Pb2ZrSnO6 in Amm2, orthorhombic, -2% biaxial strain in the (100) plane
functional: r2SCAN
length of lattice vector a: 8.311 Å
b-axis lattice constant: 5.739 Å
lattice constant c: 5.820 Å
density: 8.619 g cm⁻³
mean nearest-neighbor separation: 2.096 Å
smallest first-neighbour distance of oxygen: 1.994 Å

TiAu2 in I4/mmm
functional: PBEsol
density of states N(E) averaged over approximately EF ± 0.2 eV: 0.607 states/eV per atom
⟨vF⟩: 2.050 10⁵ m/s
spin polarization near EF: 31.94 %
maximum site-projected spin moment: 0.227 Bohr magnetons